{"formula": "HfN", "sg": "Fm-3m", "case": "dissolved Sn, rich limits set by the pure elements or spontaneous vacancies, ignoring other compounds", "xc": "PBEsol on r²SCAN geometries", "remark": "the same calculation in r2SCAN missed its lab check", "equilibrium activation energy of diffusion by Hf vacancies, from its most stable site (Hf-rich) [eV]": 5.91, "equilibrium activation energy of diffusion by N vacancies, from its most stable site (Hf-rich) [eV]": 4.21, "equilibrium activation energy of diffusion by Hf vacancies, from its most stable site (N-rich) [eV]": 4.01, "equilibrium activation energy of diffusion by N vacancies, from its most stable site (N-rich) [eV]": 9.90}